crystal & symmetry & theory & calculated bandgap [eV] \\
\hline
AlO & Immm, no. 71 & r²SCAN0 & 3.59 \\